PBEsol predicts that Rb₂KTlI₄ (space group P2/m) has a frequency of the lowest Γ-point optical mode (negative values denote imaginary frequencies) of 21.99 cm-1.